Calculated properties

Task: estimate the LDA result for Si substituting for Al (next to 8 Al, 2 Sc and 2 Ti) in ScTiAl6 (space group P4/mmm) (1 in 24).
Answer: near-Fermi-level density of states (DOS, window half-width ≈ 0.4 eV) 0.449 states/eV per atom

Q: What does SG4 give for a substitutional Pb impurity at the Si site (4-fold site) in tetragonal Ca2MgPt4Si3 (space group #115) (sublattice concentration 1/12)?
A: The near-Fermi-level density of states (DOS, window half-width ≈ 0.4 eV) is 0.490 states/eV per atom.

Q: What does HSEsol give for hexagonal Mg4Ir2GeSi (space group #187)?
A: The near-Fermi-level density of states (DOS, window half-width ≈ 0.4 eV) is 0.190 states/eV per atom.

Task: estimate the PBEsol result for hexagonal Zr5GaSn3 (space group #193).
Answer: near-Fermi-level density of states (DOS, window half-width ≈ 0.4 eV) 0.623 states/eV per atom

Q: What does HSE06 give for monoclinic AlGe27C4 (space group #8)?
A: The near-Fermi-level density of states (DOS, window half-width ≈ 0.4 eV) is 0.090 states/eV per atom.

Task: estimate the HSE06 result for monoclinic HfZrO (space group #14).
Answer: near-Fermi-level density of states (DOS, window half-width ≈ 0.4 eV) 0.240 states/eV per atom

Task: estimate the LDA result for MnIr4 (space group I4/m) (remark: not the ground state).
Answer: near-Fermi-level density of states (DOS, window half-width ≈ 0.4 eV) 1.069 states/eV per atom, spin polarisation near the Fermi level 12.24 % and largest on-site spin moment 2.205 Bohr magnetons

Q: What does PBEsol give for Mg substituting for Bi in Bi2O2Te (space group I4/mmm) (25% Mg)?
A: The near-Fermi-level density of states (DOS, window half-width ≈ 0.4 eV) is 0.230 states/eV per atom.

Task: estimate the LDA result for a neutral Ni monovacancy in rhombohedral Sc2IrNi3 (space group #166) (periodic cell with 24 atoms).
Answer: near-Fermi-level density of states (DOS, window half-width ≈ 0.4 eV) 0.907 states/eV per atom

Q: What does r2SCAN+SOC give for Cd substituting for In in In2GaBSb4 (space group Pmm2) (1 in 8)?
A: The near-Fermi-level density of states (DOS, window half-width ≈ 0.4 eV) is 0.170 states/eV per atom.

Q: What does r2SCAN give for a neutral vanadium monovacancy in rhombohedral Ta2V3Co (space group #166) (periodic cell with 24 atoms)?
A: The near-Fermi-level density of states (DOS, window half-width ≈ 0.4 eV) is 1.027 states/eV per atom.

Q: What does HSE06 give for a substitutional Ir impurity at the Co site (next to 5 Si and 3 V) in rhombohedral VCo2Si3 (space group #160) (sublattice concentration 1/8)?
A: The near-Fermi-level density of states (DOS, window half-width ≈ 0.4 eV) is 0.346 states/eV per atom.